We ran r2SCAN on YCuSe2 [P2/m] and found that its mass per unit volume is 5.575 g/cm^3, its average nearest-neighbor distance is 2.556 angstrom, its length of lattice vector a is 6.447 angstrom, its b is 4.070 angstrom, its unit-cell parameter c is 7.048 angstrom and its ∠(a, c) of the conventional cell is 91.17 °. In experiments on YCuSe2 (trigonal, P-3), the density is 5.57 g/cm³ (X-ray).